Q: What does r²SCAN+D3(BJ) give for the (110) PtSbSe surface [Pmn21] (9.6 Å thick)?
A: The mean density of states in a window of roughly ±0.2 eV centred on EF is 0.380 states/eV per atom.